HSE gives a Be-for-Si substitution in β-Si3N4 (space group P63/m) (charge -2) a Be self-force constant along the softest principal axis of 12.2 eV/Å², an on-site force constant of Be along the intermediate principal axis of 13.3 eV/Å² and an on-site IFC of Be (stiffest axis) of 14.1 eV/Å².
HSE predicts that wurtzite BeO (space group P63mc) has a Be self-force constant along the softest principal axis of 16.7 eV/Å², an on-site force constant of Be along the intermediate principal axis of 17.8 eV/Å² and an on-site IFC of Be (stiffest axis) of 17.8 eV/Å².
GGA-PBEsol gives a Be-for-In substitution in cubic In2O3 (C2-symmetric In site, charge -1, Be relaxed off the site) a Be self-force constant along the softest principal axis of 6.4 eV/Å², an on-site force constant of Be along the intermediate principal axis of 13.0 eV/Å² and an on-site IFC of Be (stiffest axis) of 14.8 eV/Å².
GGA-PBEsol gives Be on Ge's site in zinc-blende GeSi (space group F-43m) (ordered model, charge -2) (remark: from a small supercell, whose images affect the defect strongly) an on-site IFC of Be (isotropic) of 9.8 eV/Å².